DFT results

With r2SCAN+D3(BJ), we obtain for SiC [P3m1] a DOS within ~0.4 eV of E_F of 0.105 states/eV per atom.
Calculations on Si3P4 [I-43d] with DFT (r2SCAN) (remark: doubtful) yield a DOS within ~0.4 eV of E_F of 0.206 states/eV per atom.
With PBE+D3(BJ), we obtain for ScB5N6 [P3m1, #156] (on the lattice of AlB5N6) (remark: doubtful) a DOS within ~0.4 eV of E_F of 0.102 states/eV per atom.
With PBE+D3(BJ), we obtain for Zr3TaTe8 [P2/m, #10] (remark: doubtful: the average over energy may be far from the value at the Fermi level itself, and can even change the other way) a DOS within ~0.4 eV of E_F of 0.435 states/eV per atom.
Calculations on NaLiVO2 [Pm, #6] with DFT-PBE yield a DOS within ~0.4 eV of E_F of 0.445 states/eV per atom.
Calculations on zirconium nitride (ZrN) [P63/mmc, #194] (started as NiAs type) with revPBE yield a DOS within ~0.4 eV of E_F of 0.368 states/eV per atom.
Calculations on Y5Si3 [P63/mcm, #193] (-1.5% uniaxial strain along [0001], other dimensions held) with DFT (LDA) yield a DOS within ~0.4 eV of E_F of 0.687 states/eV per atom.
Calculations on Si7C6Ge [R3m] (at 8 GPa) with DFT (LDA) (remark: doubtful: the k-mesh, or the interpolation on it, may be too coarse) yield a DOS within ~0.4 eV of E_F of 0.140 states/eV per atom.
Calculations on AgAlSb4O12 [P2/m, #10] with DFT-PBEsol (remark: doubtful) yield a DOS within ~0.4 eV of E_F of 0.063 states/eV per atom.
Calculations on CoNi7Ge4Si4 [Pm] (-2% biaxial strain in the (010) plane) with DFT (LDA) yield a DOS within ~0.4 eV of E_F of 0.309 states/eV per atom.
Calculations on WMo2N3 [C2/m, #12] (+2.25% shear strain between [001] and [010]) with DFT-PBE yield a DOS within ~0.4 eV of E_F of 0.470 states/eV per atom, a strain energy of 3.682 meV atom⁻¹ and a σ_shear of 5.167 GPa.
With DFT-PBE, we obtain for CoZn3 [P42/mnm, #136] a DOS within ~0.4 eV of E_F of 0.387 states/eV per atom, a spin polarisation of the electronic states near the Fermi level of 4.18 % and a highest spin moment of any atom of 0.118 μB.
Calculations on Ti5Ga4 [P63/mcm, #193] with optB88-vdW yield a DOS within ~0.4 eV of E_F of 1.091 states/eV per atom.
Calculations on HfTi2VO8 [Pmmm, #47] (+2% uniaxial strain along [001], other dimensions held) with DFT-PBEsol (remark: doubtful: the average over energy may be far from the value at the Fermi level itself, and can even change the other way) yield a DOS within ~0.4 eV of E_F of 0.248 states/eV per atom.
With AM05, we obtain for ZrCo6Ge3Si3 [P-6m2, #187] (+0.8% uniaxial strain along [1-100]) a DOS within ~0.4 eV of E_F of 0.702 states/eV per atom.
With DFT-PBEsol, we obtain for FeMnAs [P42/nmc, #137] (on the lattice of LiMnAs) a DOS within ~0.4 eV of E_F of 0.866 states/eV per atom, a spin polarisation of the electronic states near the Fermi level of -52.41 % and a highest spin moment of any atom of 3.407 μB. Measurements on unstrained FeMnAs (P4/nmm) find an ordered moment of 3.6 μB (for Mn, neutron diffraction).